First-principles data

Calculations on a Ga atom (with a share of the trapped electrons; neighbours O at 1.87, 1.89 and 1.92 Å; nearest metal Zn at 2.46 Å; 3.07 Å from the defect) at interstitial H (charge -1; as a hydroxyl; nearest metals Zn at 2.7 Å, In at 2.7 Å, Ga at 3.0 Å, Ga at 3.1 Å and In at 3.2 Å) in low-density amorphous InGaZnO₄ (5.24 g/cm³) with HSE06 ΔSCF on r2SCAN geometries (remark: not checked against measurements; a learned potential made the glass; metals trap two of the electrons, and in HSE06 such forms are almost never as stable as charge +1; includes a lasting rearrangement of the glass; without the cell's charged background, about 0.2 eV higher per unit of positive charge) yield an E_B(Ga 2p) − ⟨E_B(Ga 2p, defect-free film)⟩ of -0.27 eV.